DFT-LDA run on Rh2Pt2Ni3Al7 (No. 123) (remark: doubtful: it includes the strain energy of another functional's geometry) finished: formation energy per atom = -0.88 eV/atom
WC run on InGaAlN3 (No. 156) (remark: doubtful: it includes the strain energy of another functional's geometry) finished: formation energy per atom = -0.61 eV/atom
r2SCAN meta-GGA run on LiZr3C2 (No. 194) finished: formation energy per atom = -0.67 eV/atom
HSE06 hybrid DFT run on RbAgCu2H4 (No. 216) finished: formation energy per atom = 0.21 eV/atom
DFT-LDA run on Ba2SrHgO4 (P2/m) (remark: doubtful: it includes the strain energy of another functional's geometry) finished: formation energy per atom = -2.28 eV/atom
PET-OMat-S (machine-learned potential) run on FeCoPtNi (Pmmm) finished: formation energy per atom = -0.15 eV/atom
WC run on Cu2CdGeS4 (P1) (remark: doubtful: it includes the strain energy of another functional's geometry) finished: formation energy per atom = -0.44 eV/atom
PET-OMAD-S+D3(BJ) (machine-learned potential) run on CsCdCl2Br (P4/mmm) finished: formation energy per atom = -1.57 eV/atom